* Si(001)-2x1:H, reaction SiHCl(g) + H* → SiH2Cl* (insertion in a surface bond) at a surface Ge atom next to Ge, 2.36 nm² cell: ωB97M-V//r2SCAN+rVV10 with a CCSD(T) cluster correction (remark: not checked against measurements) E_ads before reaction (negative = bound) -0.70 eV, reaction energy ΔE, separated reactants → product -2.52 eV
* Mn(CO)₅⁻ + H dissociation channel of electron attachment to an isolated MnH(CO)₅ molecule: ωB97M-V//ωB97X-D3(BJ) (remark: not checked against measurements; far from the other functionals; the double hybrid and the other functionals disagree) thermochemical threshold at 0 K 0.65 eV
* Ir (Fm-3m), Al-N pair (Al on Ir's site and interstitial N), 108-site supercell, 4.22 Å apart, sharing 1 host neighbour, N beside 4 Ir: RPBE on rescaled r2SCAN geometries (remark: not checked against measurements; the interaction reaches far, so further shells and periodic images may matter) E_bind (> 0 attractive, < 0 repulsive) 0.076 eV
* isolated system of one neutral aluminum atom and one neutral sulfur atom, lowest electronic state found: scalar-relativistic r2SCAN HOMO energy at 0.4 Å -6.59 eV, HOMO energy at 0.45 Å -3.90 eV, HOMO energy at 0.5 Å -4.91 eV, HOMO energy at 0.6 Å -4.61 eV, HOMO energy at 0.7 Å -4.15 eV, HOMO energy at 0.8 Å -3.76 eV
* cubic BAs (F-43m), Zr on B's site, charge +1, Zr relaxed off the site: PBEsol (partly with r2SCAN force constants) + T-matrix (remark: not checked against measurements; from a small supercell, whose images affect the defect strongly) phonon frequency at the scattering resonance 3.1 THz
* Σ9 (111)/(-1-15)[1-10] asymmetric tilt grain boundary in rock-salt TiN: DFT (PBEsol) (remark: not checked against measurements; a lower structure may exist) W_sep (work of separation) 2.90 J m-2
* the reaction CHNH* → HCN* + H* on Si-terminated tetragonal MoSi2(112): rev-vdW-DF2 (remark: not checked against measurements; the surface itself rearranges) reaction energy for separately adsorbed reactants and products -0.45 eV
* gaseous MnI(CO), name: carbonyliodomanganese: PBE0-D3(BJ)//ωB97X-D3(BJ) (remark: not checked against measurements; not a one-electron transition, so may not be a spectrum's first strong band; probably a little low, as the bonds to iodine come out too short) VEA 1.02 eV